Within r2SCAN, cubic ordered FeCo₂Sn₀.₈₇₅Si₀.₁₂₅ (space group Fm3̄m) is found to have a magnetic moment of 1.5 μB/atom.

tetragonal La₃Si₂ (space group P4/mbm) was studied in r2SCAN (remark: the magnetic order is undecided), where its magnetic moment equals 0.1 μB/atom.

The (001) surface plane of orthorhombic LaNiGe₂ (space group Cmcm) (spin polarization neglected) was studied in r2SCAN, where its surface energy equals 1.1 J/m2.

tetragonal GdPS₄ (space group I4₁/acd) was studied in HSE06, where its theoretical least direct gap equals 3.30 eV.

Within r2SCAN, monoclinic Mg₃(PO₄)₂ (space group P2₁/c) is found to have a shear modulus of 48 GPa and a Young's modulus of 123 GPa.

monoclinic ordered BeGeAs₀.₅P₁.₅ (space group C2) was studied in r2SCAN, where its volume equals 18 Å³/atom.

hexagonal PbTa₇O₁₉ (space group P6̄c2) was studied in HSE06, where its theoretical band gap equals 0.0 eV.

monoclinic Sr₃Hg₁₂TeS₁₄ (space group C2) was studied in HSE06, where its theoretical band gap with spin-orbit coupling equals 2.08 eV.

Within r2SCANh, orthorhombic Ba₇Ge₂S₆ (space group Imm2) is found to have a magnetic moment of 0.0 μB/atom.

Within r2SCAN, the (112) surface of ScNb2Os4Al (space group P4/mmm) is found to have a surface energy of 2.9 J/m2.

Within r2SCAN, hexagonal TaGe₂ (space group P6₂22) is found to have a bulk modulus of 164 GPa.

rhombohedral ZnTa₂O₆ (space group R3) (temperature: 300) was studied in r2SCAN, where its lattice thermal conductivity in its best direction at 300 K by the Boltzmann equation in r2SCAN equals 3.37 W/(m K), its mean lattice thermal conductivity with one isotope of each element at 300 K by the Boltzmann equation in r2SCAN equals 2.90 W/(m K), its share of the heat-carrying phonons' scattering that is by four-phonon collisions at 300 K by the Boltzmann equation in r2SCAN equals 24.3 %, its free path beyond which half of the heat is carried at 300 K by the Boltzmann equation in r2SCAN equals 9.5 nm, its lattice thermal conductivity along a at 300 K by the Boltzmann equation in r2SCAN equals 2.65 W/(m K) and its lattice thermal conductivity along b at 300 K by the Boltzmann equation in r2SCAN equals 2.65 W/(m K).

Within r2SCAN+rVV10, hexagonal CsMo₃Te₃ (space group P6₃/m) is found to have a density of 6.53 g/cm³, an energy above competing phases of -48 meV/atom, a cohesive energy of 4.36 eV/atom and a states at Fermi level of 0.12 per eV per atom.

Within r2SCAN, tetragonal IrPt₃Si₂ (space group P4̄m2) is found to have a density of 15.24 g/cm³, an energy above competing phases of -35 meV/atom, a cohesive energy of 6.37 eV/atom and a states at Fermi level of 0.14 per eV per atom.

monoclinic Cu₇O₈ (space group C2/m) was studied in r2SCAN+U+rVV10, where its largest atomic moment equals 0.62 μB, its magnetisation equals 0.00 T, its size of the spin polarisation at Fermi level equals 0.00 % and its lead of parallel spins over the best other order equals -28 meV per magnetic atom.

The (201̄) surface plane of monoclinic Tl₃CdCl₅ (space group C2/m) was studied in r2SCAN+rVV10 (remark: perhaps lowered by a distortion), where its surface energy equals 0.2 J/m2.

Bi2CrV2WO14 (space group P-1) was studied in HSE06, where its theoretical band gap equals 2.2 eV.

Within r2SCAN+rVV10, trigonal Mg₄HfTe₆ (space group P3̄1m) is found to have a magnetic moment of 0.0 μB/atom.

Within HSE06, trigonal ZnSiN₂ (space group P3m1) is found to have a formation energy of -0.4 eV/atom.

orthorhombic K₂ZnO₂ (space group Ibam) was studied in the study of doping limits (r2SCAN, against HSE06's band edges), where its p-type doping limit above the valence-band top equals 0.09 eV and its n-type doping limit below the conduction-band bottom equals 0.65 eV.

monoclinic K₄BaO(CN₂)₂ (space group C2/m) was studied in r2SCAN, where its magnetic moment equals 0.0 μB/atom.

Within r2SCAN, tetragonal La₂Mn₃RhP₄ (space group P4̄m2) is found to have a density of 6.08 g/cm³, an energy above competing phases of 52 meV/atom, a cohesive energy of 4.72 eV/atom and a states at Fermi level of 0.48 per eV per atom.

BC18OF15 (space group P-1) was studied in HSE06, where its theoretical band gap equals 4.2 eV.

Within r2SCAN, tetragonal Hf₂Hg (space group I4/mmm) (face: (0 0 1)) is found to have a surface energy of the lowest termination of (001) of 1.09 J/m² and a work function of the lowest termination of (001) of 4.12 eV.